DFT results

pentatitanium trisilicide (space group P63/mcm), O in an interstitial position
functional: r2SCAN meta-GGA
defect relaxation volume (192-site supercell): -2.8 Å^3
shortest defect–Ti distance: 2.19 Å

PtAl2 (space group Fm-3m), Pt vacancy
functional: r2SCAN meta-GGA
defect relaxation volume (96-site supercell): -3.8 Å^3

osmium monosilicide (space group Pm-3m), Si interstitial
functional: r2SCAN meta-GGA
remark: a host atom left its site as it relaxed
defect relaxation volume (216-site supercell): 25.5 Å^3
shortest defect–Si distance: 2.14 Å

4H-carborundum (space group P63mc), As substitutional on Si paired with a Si vacancy, at the global minimum of its migration energy profile
functional: HSE06 hybrid DFT
remark: a rival form or path lies close; not checked against measurements
charge-state -2 relaxation volume, Fermi level pinned to the valence band edge: 5.8 Å^3
Ω_rel for q = -2 with EF at the conduction-band minimum: 5.0 Å^3

Mo3Al (space group Pm-3n), O trapped at a vacancy of Al, O next to 4 Mo
functional: r2SCAN meta-GGA
remark: rough, from a coarse k-mesh
relaxation volume ΔV_rel: -0.7 Å^3

zinc-blende aluminium arsenide (space group F-43m), Si substitutional on Al paired with an Al vacancy, at the global minimum of its migration energy profile
functional: GGA-PBEsol
remark: not checked against measurements
charge-state -2 relaxation volume, Fermi level pinned to the valence band edge: -20.5 Å^3
Ω_rel for q = -2 with EF at the conduction-band minimum: -13.0 Å^3

monoclinic HfO2 (space group P21/c), F on O's site next to a vacancy of Hf, in its lowest form at each charge
functional: DD-r²SCAN
remark: not checked against measurements
charge-state -3 relaxation volume, Fermi level pinned to the valence band edge: 9.6 Å^3
Ω_rel for q = -3 with EF at the conduction-band minimum: 5.8 Å^3
dE_f/dε_∥ ((001) biaxial strain, tension positive, charge state -3, EF = E_VBM): -167 meV/%
rate of change of formation energy with axial tensile strain, stress applied along [100] only, charge -3, electron chemical potential at the valence band maximum: -173 meV/%

metallic rhodium (space group Fm-3m), vacancy
functional: r2SCAN meta-GGA
defect relaxation volume (216-site supercell): -5.2 Å^3
minimum distance between the vacant lattice site and Rh: 2.65 Å

hexagonal La2O3 (space group P-3m1), Ge on La's site next to a vacancy of O, in its lowest form at each charge
functional: HSE06 hybrid DFT
remark: not checked against measurements
charge-state +1 relaxation volume, Fermi level pinned to the valence band edge: 1.4 Å^3
Ω_rel for q = +1 with EF at the conduction-band minimum: 2.2 Å^3
dE_f/dε_∥ ((001) biaxial strain, tension positive, charge state +1, EF = E_VBM): 184 meV/%
lowest slope of formation energy vs. tensile strain among defect orientations, uniaxial stress along [100], charge +1, Fermi level at the valence band maximum: 23 meV/%
upper limit over orientations of the formation energy vs. tensile strain slope, uniaxial stress along [100], charge +1, Fermi energy at the valence band edge: 47 meV/%

wurtzite aluminium nitride, Ta substitutional on Al, lowest-energy structure taken separately for each charge
functional: DD-r²SCAN
remark: not checked against measurements
relaxation volume in charge state 0: 7.3 Å^3
slope of the defect formation energy versus biaxial strain in the (001) plane (tensile positive) for charge state 0: -251 meV/%
dE_f/dε (uniaxial stress ∥ [100], tensile ε > 0, q = 0): -89 meV/%

RuAl (space group Pm-3m), interstitial Ru, Ru-Ru dumbbell on Ru's site, oriented about ⟨010⟩
functional: r2SCAN meta-GGA
defect relaxation volume (108-site supercell): 26.3 Å^3
Bader charge on the interstitial Ru atom: -1.39 e

alpha-aluminium oxide (space group R-3c), N substitutional on O paired with an O vacancy, at the global minimum of its migration energy profile
functional: r2SCAN meta-GGA
remark: a rival form or path lies close; not checked against measurements
charge-state +1 relaxation volume, Fermi level pinned to the valence band edge: 4.8 Å^3
Ω_rel for q = +1 with EF at the conduction-band minimum: 12.8 Å^3